Calculated properties

compound  space group  system  theory  remark  (+1/−1) level relative to the valence band maximum [eV]  (+1/−1) level's depth below the conduction band minimum [eV]
MgZn7Se8  F-43m  Li on Zn's site, an ordered alloy, on the 4b site with 4 Se neighbours at a mean 2.47 Å  DD-RSH-CAM  this method missed its lab check  0.39  2.81